r²SCAN+D3(BJ) predicts that the (11-20) surface of RbLaSe2 [R-3m] (8.8 Å film) has an electron affinity of 1.92 eV.
HSE predicts that the (010) facet of Cd2ZnWO6 [P2_1/c, No. 14] (11.0 Å thick layer) has an electron affinity of 3.83 eV.
BLYP gives the (010) facet of Pb5CdSe6 [C2/m, No. 12] (12.8 Å thick layer) an electron affinity of 3.32 eV.
r²SCAN predicts that the (010) surface of Cu2SiS2Se [Imm2] (22.0 Å film) has an electron affinity of 4.09 eV.
HSE predicts that the (11-20) facet of TaTi2O6 [P-31m, No. 162] (9.9 Å thick layer) has an electron affinity of 3.75 eV.
rev-vdW-DF2 predicts that the (001) surface of CaSe2O5 [C2/c] (13.4 Å film) has an electron affinity of 3.06 eV.
r²SCAN+D3(BJ) predicts that the (010) surface of Sr2Zn3O5 [Immm] (8.4 Å film) has an electron affinity of 2.56 eV.
PBEsol+D3(BJ) gives an atomically thin sheet of Sb2SSeI2 [Pm, No. 6] (1 layer thick) (remark: doubtful) an electron affinity of 4.50 eV.
HSE predicts that the (010) facet of BiGaO3 [Pmc2_1, No. 26] (5.9 Å thick layer) has an electron affinity of 3.22 eV.
GGA-PBEsol predicts that the (001) surface of CsI4 [P21/c] (5.1 Å film) has an electron affinity of 3.81 eV.
rev-vdW-DF2 predicts that an atomically thin sheet of CdAlCl4 [P-1, No. 2] (thickness of 2 layers) has an electron affinity of 3.80 eV.
GGA-PBEsol gives the (010) surface of CdSnO3 [P21/m] (6.5 Å film) an electron affinity of 5.30 eV.